{"compound": "intermetallic La3YPd12", "space_group": "No. 123", "method": "r2SCAN meta-GGA", "DOS(EF) [per eV per atom]": 0.24}
{"compound": "Ag3Ge2Sc3Si", "space_group": "No. 189", "method": "r2SCAN meta-GGA", "DOS(EF) [per eV per atom]": 0.15}
{"compound": "AgAu5In2", "space_group": "Pbam", "method": "r2SCAN meta-GGA", "DOS(EF) [per eV per atom]": 0.29}
{"compound": "intermetallic Ti4MnBe3", "space_group": "No. 123", "method": "r2SCAN meta-GGA", "DOS(EF) [per eV per atom]": 0.38}
{"compound": "intermetallic CaMg3Ga2", "space_group": "No. 12", "method": "r2SCAN meta-GGA", "DOS(EF) [per eV per atom]": 0.35}
{"compound": "CaScSn6", "space_group": "P4/mmm", "method": "r2SCAN meta-GGA", "DOS(EF) [per eV per atom]": 0.40}
{"compound": "intermetallic LaZn", "space_group": "No. 63", "method": "r2SCAN meta-GGA", "DOS(EF) [per eV per atom]": 0.93}
{"compound": "AsBi3La8Te4", "space_group": "No. 166", "method": "r2SCAN+rVV10", "DOS(EF) [per eV per atom]": 0.47}
{"compound": "intermetallic CaPt2Al", "space_group": "No. 194", "method": "r2SCAN meta-GGA", "DOS(EF) [per eV per atom]": 0.35}
{"compound": "ZrNb3C4 (zirconium niobium carbide)", "space_group": "No. 65", "method": "r2SCAN meta-GGA", "DOS(EF) [per eV per atom]": 0.36}
{"compound": "CaLaY2Se4 (calcium lanthanum yttrium selenide)", "space_group": "No. 10", "method": "r2SCAN+rVV10", "DOS(EF) [per eV per atom]": 0.43}
{"compound": "intermetallic Sr2RhPt3Sn4", "space_group": "No. 115", "method": "r2SCAN meta-GGA", "DOS(EF) [per eV per atom]": 0.55}
{"compound": "CaCeCuS4 (calcium cerium copper sulfide)", "space_group": "No. 11", "method": "r2SCAN meta-GGA", "DOS(EF) [per eV per atom]": 0.38}
{"compound": "intermetallic Sc2Al", "space_group": "No. 194", "method": "r2SCAN meta-GGA", "DOS(EF) [per eV per atom]": 0.90}
{"compound": "intermetallic La6In5Bi", "space_group": "No. 71", "method": "r2SCAN meta-GGA", "DOS(EF) [per eV per atom]": 0.71}
{"compound": "Na4Mn3TaS8 (sodium manganese tantalum sulfide)", "space_group": "No. 166", "method": "r2SCAN meta-GGA", "DOS(EF) [per eV per atom]": 0.33}